Simulation summary

Task: estimate the DFT-r2SCAN result for Li2AgBi (Fm-3m).
Answer: density of electronic states g(E) within roughly 0.2 eV on either side of the Fermi level 0.288 states/eV per atom and average Fermi velocity 6.771 10⁵ m/s

Q: What does DFT-PBEsol give for BiHg2Br (R-3m, #166)?
A: The density of electronic states g(E) within roughly 0.2 eV on either side of the Fermi level is 0.476 states/eV per atom and the average Fermi velocity is 5.747 10⁵ m/s.

Q: What does DFT-PBE give for Si2CGe (P3m1) (-0.8% biaxial strain in the (11-20) plane)?
A: The density of electronic states g(E) within roughly 0.2 eV on either side of the Fermi level is 0.165 states/eV per atom.

Q: What does DFT-PBE give for Ga3Sb2P5 (Cm) (on the lattice of Ga3Al2P5) (remark: doubtful: a control may not isolate what it is meant to, or may not be quite as described)?
A: The density of electronic states g(E) within roughly 0.2 eV on either side of the Fermi level is 0.123 states/eV per atom.

Task: estimate the DFT (LDA) result for Fe (Im-3m, #229) (+1.6% biaxial strain parallel to (001)).
Answer: density of electronic states g(E) within roughly 0.2 eV on either side of the Fermi level 1.040 states/eV per atom, average Fermi velocity 4.120 10⁵ m/s, spin polarization ratio near the Fermi energy 33.36 %, largest single-site spin moment (m_max) 1.972 μB, strain energy per atom 5.497 meV per atom and average in-plane stress (σxx + σyy)/2 (tensile > 0) 5.418 GPa
Experiment gives unstrained Fe (bcc, Im-3m) an ordered moment of 2.2 μB (for Fe, 0 K, neutron diffraction).

Q: What does DFT-r2SCAN give for Cu3Au-type Cu3Pd?
A: The density of electronic states g(E) within roughly 0.2 eV on either side of the Fermi level is 0.344 states/eV per atom, the polycrystalline shear modulus in the Voigt-Reuss-Hill approximation is 52.01 GPa, the VRH-averaged elastic modulus E is 141.4 GPa, the elastic constant C11 is 207.0 GPa, the elastic constant C12 is 146.9 GPa and the elastic constant C44 is 75.09 GPa.

Task: estimate the revPBE+D3(BJ) result for BiCuCs2Cl6 (P4/mmm, #123) (remark: doubtful).
Answer: density of electronic states g(E) within roughly 0.2 eV on either side of the Fermi level 0.173 states/eV per atom

Q: What does DFT-r2SCAN give for Ta2HfVC2 (Amm2, #38) (under 6 GPa pressure)?
A: The density of electronic states g(E) within roughly 0.2 eV on either side of the Fermi level is 0.457 states/eV per atom.

Task: estimate the DFT-PBE result for NaCl-type NdS (-2% biaxial strain parallel to (001)).
Answer: density of electronic states g(E) within roughly 0.2 eV on either side of the Fermi level 1.741 states/eV per atom, average Fermi velocity 1.371 10⁵ m/s, spin polarization ratio near the Fermi energy 83.48 %, largest single-site spin moment (m_max) 3.166 μB, strain energy per atom 12.27 meV per atom and average in-plane stress (σxx + σyy)/2 (tensile > 0) -4.143 GPa

Task: estimate the DFT-PBEsol result for Ir3PtGeSi3 (Pm, #6).
Answer: density of electronic states g(E) within roughly 0.2 eV on either side of the Fermi level 0.254 states/eV per atom

Task: estimate the DFT (LDA) result for NaCl-type ScS.
Answer: density of electronic states g(E) within roughly 0.2 eV on either side of the Fermi level 0.479 states/eV per atom, average Fermi velocity 7.830 10⁵ m/s, polycrystalline shear modulus in the Voigt-Reuss-Hill approximation 66.42 GPa, VRH-averaged elastic modulus E 169.0 GPa, elastic constant C11 304.9 GPa and elastic constant C12 33.19 GPa

Q: What does rev-vdW-DF2 give for WSnS4 (P2/m, #10) (under 2 GPa pressure)?
A: The density of electronic states g(E) within roughly 0.2 eV on either side of the Fermi level is 0.283 states/eV per atom.

Task: estimate the DFT (LDA) result for Te (Pm-3m).
Answer: density of electronic states g(E) within roughly 0.2 eV on either side of the Fermi level 0.534 states/eV per atom and average Fermi velocity 16.28 10⁵ m/s

Q: What does DFT (LDA) give for Sn4CuAu3 (P2/m, #10) (uniaxial strain ε = -2% along [001])?
A: The density of electronic states g(E) within roughly 0.2 eV on either side of the Fermi level is 0.314 states/eV per atom, the strain energy per atom is 1.823 meV per atom and the uniaxial stress σ (positive in tension) is -1.563 GPa.

Task: estimate the DFT-PBEsol result for In2NiCo (P4/mmm, #123) (-1.6% biaxial strain parallel to (001)).
Answer: density of electronic states g(E) within roughly 0.2 eV on either side of the Fermi level 0.575 states/eV per atom, average Fermi velocity 4.546 10⁵ m/s, spin polarization ratio near the Fermi energy -3.35 %, largest single-site spin moment (m_max) 0.578 μB, strain energy per atom 2.266 meV per atom and average in-plane stress (σxx + σyy)/2 (tensile > 0) -1.052 GPa

Task: estimate the DFT-PBE result for Al2CuNi (P4/mmm, #123) (uniaxial strain ε = +2% along [001]).
Answer: density of electronic states g(E) within roughly 0.2 eV on either side of the Fermi level 0.232 states/eV per atom, average Fermi velocity 9.127 10⁵ m/s and strain energy per atom 0.567 meV per atom

Task: estimate the DFT-PBEsol result for CrTiCa2O6 (P4/mmm, #123) (under 12 GPa pressure).
Answer: density of electronic states g(E) within roughly 0.2 eV on either side of the Fermi level 0.281 states/eV per atom, spin polarization ratio near the Fermi energy 95.94 % and largest single-site spin moment (m_max) 1.490 μB

Task: estimate the DFT-PBEsol result for ErTiC4 (Pmmm) (on the lattice of ErHfC4).
Answer: density of electronic states g(E) within roughly 0.2 eV on either side of the Fermi level 0.951 states/eV per atom, spin polarization ratio near the Fermi energy -69.44 % and largest single-site spin moment (m_max) 2.357 μB

Task: estimate the DFT-r2SCAN result for MnCrSb2 (P-3m1, #164).
Answer: density of electronic states g(E) within roughly 0.2 eV on either side of the Fermi level 0.410 states/eV per atom, average Fermi velocity 5.684 10⁵ m/s, spin polarization ratio near the Fermi energy 22.96 % and largest single-site spin moment (m_max) 3.674 μB

Q: What does AM05 give for ordered Mg0.5Zn0.5 (Pm-3m, #221) (under 5 GPa pressure)?
A: The density of electronic states g(E) within roughly 0.2 eV on either side of the Fermi level is 0.300 states/eV per atom and the average Fermi velocity is 12.70 10⁵ m/s.

Q: What does DFT-PBEsol give for CoHfBe2 (Fm-3m, #225)?
A: The density of electronic states g(E) within roughly 0.2 eV on either side of the Fermi level is 0.448 states/eV per atom, the average Fermi velocity is 4.318 10⁵ m/s, the polycrystalline shear modulus in the Voigt-Reuss-Hill approximation is 37.00 GPa, the VRH-averaged elastic modulus E is 103.2 GPa, the elastic constant C11 is 179.2 GPa and the elastic constant C12 is 154.8 GPa.

Q: What does DFT-PBEsol give for Mn4GaAlB4 (C2/m)?
A: The density of electronic states g(E) within roughly 0.2 eV on either side of the Fermi level is 0.580 states/eV per atom, the spin polarization ratio near the Fermi energy is 35.02 % and the largest single-site spin moment (m_max) is 0.449 μB.

Task: estimate the WC result for Ga2PdLa (Cmmm, #65).
Answer: density of electronic states g(E) within roughly 0.2 eV on either side of the Fermi level 0.631 states/eV per atom

Q: What does PBEsol+D3(BJ) give for AgInSe (P4/mmm, #123) (under 15 GPa pressure)?
A: The density of electronic states g(E) within roughly 0.2 eV on either side of the Fermi level is 0.341 states/eV per atom and the average Fermi velocity is 8.333 10⁵ m/s.

Task: estimate the DFT-PBEsol result for AgAuMg2 (Fm-3m, #225).
Answer: density of electronic states g(E) within roughly 0.2 eV on either side of the Fermi level 0.266 states/eV per atom and average Fermi velocity 12.77 10⁵ m/s

Task: estimate the DFT (LDA) result for Fe4Ni3 (C2/m, #12).
Answer: density of electronic states g(E) within roughly 0.2 eV on either side of the Fermi level 1.289 states/eV per atom, spin polarization ratio near the Fermi energy -25.60 % and largest single-site spin moment (m_max) 2.350 μB

Task: estimate the DFT-PBE result for NbP (P-6m2, #187).
Answer: density of electronic states g(E) within roughly 0.2 eV on either side of the Fermi level 0.269 states/eV per atom

Task: estimate the LAK result for GaBNSb (R3m, #160) (under 6 GPa pressure).
Answer: density of electronic states g(E) within roughly 0.2 eV on either side of the Fermi level 0.088 states/eV per atom

Q: What does r²SCAN+D3(BJ) give for HfZrSe2Te2 (P2/m) (+2.4% uniaxial strain along [001], other dimensions held)?
A: The density of electronic states g(E) within roughly 0.2 eV on either side of the Fermi level is 0.073 states/eV per atom, the strain energy per atom is 4.845 meV per atom and the uniaxial stress σ (positive in tension) is 2.250 GPa.

Q: What does DFT-r2SCAN give for Al4Ba (I4/mmm, #139) (+4.5% biaxial strain parallel to (001))?
A: The density of electronic states g(E) within roughly 0.2 eV on either side of the Fermi level is 0.320 states/eV per atom, the strain energy per atom is 25.33 meV per atom and the average in-plane stress (σxx + σyy)/2 (tensile > 0) is 3.416 GPa.

Q: What does RPBE give for TaMoGeSi3 (Amm2) (+1.5% biaxial strain in the (001) plane)?
A: The density of electronic states g(E) within roughly 0.2 eV on either side of the Fermi level is 0.267 states/eV per atom.

Task: estimate the DFT-PBEsol result for Ru2TaTi (P4/mmm, #123) (constrained to the TiWRu2 lattice).
Answer: density of electronic states g(E) within roughly 0.2 eV on either side of the Fermi level 0.764 states/eV per atom and average Fermi velocity 4.217 10⁵ m/s